According to binary-encounter-Bethe (BEB) theory on Hartree-Fock orbitals with an ωB97M-V threshold, gaseous MoClBr2 (name: dibromochloromolybdenum) (remark: not checked against measurements; Hartree-Fock's electronic state may differ from DFT's) has a peak total electron-impact ionisation cross-section of 14.6 Å² and an electron impact energy at maximum σ_ion of 68 eV.

At the binary-encounter-Bethe (BEB) theory on Hartree-Fock orbitals with an ωB97M-V threshold level, gaseous GaMe(iBu) (name: isobutyl(methyl)gallium) (remark: not checked against measurements) shows a peak total electron-impact ionisation cross-section of 17.2 Å² and an electron impact energy at maximum σ_ion of 72 eV.

According to binary-encounter-Bethe (BEB) theory on Hartree-Fock orbitals with an ωB97M-V threshold, gaseous RhOBr2 (name: dibromooxorhodium) (remark: not checked against measurements; Hartree-Fock's electronic state may differ from DFT's) has a peak total electron-impact ionisation cross-section of 12.6 Å² and an electron impact energy at maximum σ_ion of 74 eV.

According to binary-encounter-Bethe (BEB) theory on Hartree-Fock orbitals with an ωB97M-V threshold, gaseous CCl2I2 (name: dichlorodiiodomethane) (remark: not checked against measurements) has a peak total electron-impact ionisation cross-section of 17.6 Å² and an electron impact energy at maximum σ_ion of 62 eV.

At the binary-encounter-Bethe (BEB) theory on Hartree-Fock orbitals with an ωB97M-V threshold level, gaseous CrI2 (name: chromium diiodide) (remark: not checked against measurements; its ionization threshold is unsure; Hartree-Fock's electronic state may differ from DFT's) shows a peak total electron-impact ionisation cross-section of 13.8 Å² and an electron impact energy at maximum σ_ion of 54 eV.

According to binary-encounter-Bethe (BEB) theory on Hartree-Fock orbitals with an ωB97M-V threshold, gaseous OF (name: oxygen monofluoride) has a peak total electron-impact ionisation cross-section of 2.43 Å².

According to binary-encounter-Bethe (BEB) theory on Hartree-Fock orbitals with an ωB97M-V threshold, gaseous MoHF3 (name: trifluorohydridomolybdenum) (remark: not checked against measurements; Hartree-Fock's electronic state may differ from DFT's) has a peak total electron-impact ionisation cross-section of 7.23 Å² and an electron impact energy at maximum σ_ion of 108 eV.

At the binary-encounter-Bethe (BEB) theory on Hartree-Fock orbitals with an ωB97M-V threshold level, gaseous [Cu(iPr-amd)]2 (name: (N,N'-diisopropylacetamidinato)copper dimer) (remark: not checked against measurements; its ionization threshold is unsure; Hartree-Fock's electronic state may differ from DFT's) shows a peak total electron-impact ionisation cross-section of 52.7 Å² and an electron impact energy at maximum σ_ion of 85 eV.

According to binary-encounter-Bethe (BEB) theory on Hartree-Fock orbitals with an ωB97M-V threshold, gaseous Mg(EtCp) (name: (ethylcyclopentadienyl)magnesium) (remark: not checked against measurements) has a peak total electron-impact ionisation cross-section of 19.3 Å² and an electron impact energy at maximum σ_ion of 66 eV.

At the binary-encounter-Bethe (BEB) theory on Hartree-Fock orbitals with an ωB97M-V threshold level, gaseous HfCl2(NH3) (name: amminedichlorohafnium) (remark: not checked against measurements; Hartree-Fock's electronic state may differ from DFT's; spin-contaminated) shows a peak total electron-impact ionisation cross-section of 14.9 Å² and an electron impact energy at maximum σ_ion of 64 eV.

At the binary-encounter-Bethe (BEB) theory on Hartree-Fock orbitals with an ωB97M-V threshold level, gaseous SiCl2(py) (name: dichloro(pyridine)silicon) (remark: not checked against measurements) shows a peak total electron-impact ionisation cross-section of 21.2 Å² and an electron impact energy at maximum σ_ion of 70 eV.

According to binary-encounter-Bethe (BEB) theory on Hartree-Fock orbitals with an ωB97M-V threshold, gaseous ZnClBr (name: bromochlorozinc) (remark: not checked against measurements) has a peak total electron-impact ionisation cross-section of 9.63 Å² and an electron impact energy at maximum σ_ion of 69 eV.

According to binary-encounter-Bethe (BEB) theory on Hartree-Fock orbitals with an ωB97M-V threshold, gaseous TeO2(OH) (name: hydroxodioxotellurium) (remark: not checked against measurements) has a peak total electron-impact ionisation cross-section of 7.85 Å² and an electron impact energy at maximum σ_ion of 90 eV.

At the binary-encounter-Bethe (BEB) theory on Hartree-Fock orbitals with an ωB97M-V threshold level, gaseous AlMe(NHtBu) (name: (tert-butylamido)(methyl)aluminium) (remark: not checked against measurements) shows a peak total electron-impact ionisation cross-section of 19.1 Å² and an electron impact energy at maximum σ_ion of 70 eV.

According to binary-encounter-Bethe (BEB) theory on Hartree-Fock orbitals with an ωB97M-V threshold, gaseous IrH(CO)4 (name: tetracarbonylhydridoiridium) (remark: not checked against measurements; Hartree-Fock's electronic state may differ from DFT's) has a peak total electron-impact ionisation cross-section of 15.6 Å² and an electron impact energy at maximum σ_ion of 91 eV.

At the binary-encounter-Bethe (BEB) theory on Hartree-Fock orbitals with an ωB97M-V threshold level, gaseous Sn(OH) (name: hydroxotin) (remark: not checked against measurements) shows a peak total electron-impact ionisation cross-section of 6.27 Å² and an electron impact energy at maximum σ_ion of 59 eV.

According to binary-encounter-Bethe (BEB) theory on Hartree-Fock orbitals with an ωB97M-V threshold, gaseous HfCl3(NEt2) (name: trichloro(diethylamido)hafnium) (remark: not checked against measurements; Hartree-Fock's electronic state may differ from DFT's) has a peak total electron-impact ionisation cross-section of 24.7 Å² and an electron impact energy at maximum σ_ion of 75 eV.

According to binary-encounter-Bethe (BEB) theory on Hartree-Fock orbitals with an ωB97M-V threshold, gaseous Co(allyl)(CO)3 (name: (allyl)tricarbonylcobalt) (remark: not checked against measurements; its ionization threshold is unsure; Hartree-Fock's electronic state may differ from DFT's) has a peak total electron-impact ionisation cross-section of 17.3 Å² and an electron impact energy at maximum σ_ion of 95 eV.

At the binary-encounter-Bethe (BEB) theory on Hartree-Fock orbitals with an ωB97M-V threshold level, gaseous AlMe(OSiH3) (name: methyl(siloxo)aluminium) (remark: not checked against measurements) shows a peak total electron-impact ionisation cross-section of 11.4 Å² and an electron impact energy at maximum σ_ion of 68 eV.

According to binary-encounter-Bethe (BEB) theory on Hartree-Fock orbitals with an ωB97M-V threshold, gaseous Re(OH)3 (name: trihydroxorhenium) (remark: not checked against measurements; Hartree-Fock's electronic state may differ from DFT's) has a peak total electron-impact ionisation cross-section of 10.1 Å² and an electron impact energy at maximum σ_ion of 88 eV.

According to binary-encounter-Bethe (BEB) theory on Hartree-Fock orbitals with an ωB97M-V threshold, gaseous PMe2(OtBu) (name: (tert-butoxy)dimethylphosphine) (remark: not checked against measurements) has a peak total electron-impact ionisation cross-section of 21.0 Å² and an electron impact energy at maximum σ_ion of 76 eV.

According to binary-encounter-Bethe (BEB) theory on Hartree-Fock orbitals with an ωB97M-V threshold, gaseous Mo(NtBu)2(NMe2)2 (name: bis(tert-butylimido)bis(dimethylamido)molybdenum) (remark: not checked against measurements; Hartree-Fock's electronic state may differ from DFT's) has a peak total electron-impact ionisation cross-section of 44.8 Å² and an electron impact energy at maximum σ_ion of 76 eV.

According to binary-encounter-Bethe (BEB) theory on Hartree-Fock orbitals with an ωB97M-V threshold, gaseous SnMe3(OCH2CF3) (name: trimethyl(2,2,2-trifluoroethoxo)tin) (remark: not checked against measurements) has a peak total electron-impact ionisation cross-section of 19.6 Å² and an electron impact energy at maximum σ_ion of 86 eV.

At the binary-encounter-Bethe (BEB) theory on Hartree-Fock orbitals with an ωB97M-V threshold level, gaseous ScOCl (name: chlorooxoscandium) (remark: not checked against measurements; Hartree-Fock's electronic state may differ from DFT's) shows a peak total electron-impact ionisation cross-section of 8.55 Å² and an electron impact energy at maximum σ_ion of 76 eV.

At the binary-encounter-Bethe (BEB) theory on Hartree-Fock orbitals with an ωB97M-V threshold level, gaseous B(NMe2) (name: (dimethylamido)boron) (remark: not checked against measurements) shows a peak total electron-impact ionisation cross-section of 9.39 Å² and an electron impact energy at maximum σ_ion of 74 eV.

At the binary-encounter-Bethe (BEB) theory on Hartree-Fock orbitals with an ωB97M-V threshold level, gaseous WO2Et2 (name: diethyldioxotungsten) (remark: not checked against measurements; Hartree-Fock's electronic state may differ from DFT's) shows a peak total electron-impact ionisation cross-section of 16.8 Å² and an electron impact energy at maximum σ_ion of 83 eV.

According to binary-encounter-Bethe (BEB) theory on Hartree-Fock orbitals with an ωB97M-V threshold, gaseous Ir(acac)(C4H6) (name: (acetylacetonato)(butadiene)iridium) (remark: not checked against measurements; Hartree-Fock's electronic state may differ from DFT's) has a peak total electron-impact ionisation cross-section of 29.9 Å² and an electron impact energy at maximum σ_ion of 78 eV.

At the binary-encounter-Bethe (BEB) theory on Hartree-Fock orbitals with an ωB97M-V threshold level, gaseous CuH(acac) (name: (acetylacetonato)hydridocopper) (remark: not checked against measurements; Hartree-Fock's electronic state may differ from DFT's) shows a peak total electron-impact ionisation cross-section of 16.0 Å² and an electron impact energy at maximum σ_ion of 88 eV.

At the binary-encounter-Bethe (BEB) theory on Hartree-Fock orbitals with an ωB97M-V threshold level, gaseous NiF3 (name: nickel trifluoride) (remark: not checked against measurements; its ionization threshold is unsure; Hartree-Fock's electronic state may differ from DFT's) shows a peak total electron-impact ionisation cross-section of 5.36 Å² and an electron impact energy at maximum σ_ion of 130 eV.

According to binary-encounter-Bethe (BEB) theory on Hartree-Fock orbitals with an ωB97M-V threshold, gaseous VH2 (name: vanadium dihydride) (remark: not checked against measurements; its ionization threshold is unsure; Hartree-Fock's electronic state may differ from DFT's) has a peak total electron-impact ionisation cross-section of 5.73 Å² and an electron impact energy at maximum σ_ion of 55 eV.

At the binary-encounter-Bethe (BEB) theory on Hartree-Fock orbitals with an ωB97M-V threshold level, gaseous ZnFBr (name: bromofluorozinc) (remark: not checked against measurements) shows a peak total electron-impact ionisation cross-section of 7.29 Å² and an electron impact energy at maximum σ_ion of 80 eV.

At the binary-encounter-Bethe (BEB) theory on Hartree-Fock orbitals with an ωB97M-V threshold level, gaseous SeH(NEtMe) (name: (ethylmethylamido)hydridoselenium) (remark: not checked against measurements) shows a peak total electron-impact ionisation cross-section of 14.6 Å² and an electron impact energy at maximum σ_ion of 71 eV.